First-principles data

Br₈CsMnPb₂ (space group P1̄) was studied in r²SCAN+U+rVV10, where its states at the Fermi level equals 0.17 per eV per atom.
Within r²SCAN, FeGa₂Ir₄Mg (space group P4/mmm) is found to have a states at the Fermi level of 0.16 per eV per atom.